First-principles data

According to HSE, PdGeS (Pca2<sub>1</sub>) has a computed largest spacing between adjacent energy levels near the Fermi level of 0.479 eV and a computed energy separation between the highest filled and lowest empty states of 0.479 eV. According to HSE, the point defect P<sub>O</sub> (site 1 of 4) in La<sub>2</sub>TaNbO<sub>8</sub> (P2) (dopant: P, 12.5%) has a computed largest spacing between adjacent energy levels near the Fermi level of 1.494 eV, a computed energy separation between the highest filled and lowest empty states of 1.494 eV, a net μ<sub>spin</sub> per cell of 1 μ_B and a max. atomic spin moment m<sub>s</sub> of 0.382 μ_B. According to r²SCAN, the point defect V<sub>H</sub><sup>×</sup> in BaHBr<sub>2</sub> (P2/m) (32-atom simulation cell) has a computed largest spacing between adjacent energy levels near the Fermi level of 3.307 eV and a computed energy separation between the highest filled and lowest empty states of 3.307 eV. According to SCAN, MgIn<sub>2</sub>SnO<sub>6</sub> (R3) has a computed largest spacing between adjacent energy levels near the Fermi level of 2.370 eV and a computed energy separation between the highest filled and lowest empty states of 2.370 eV.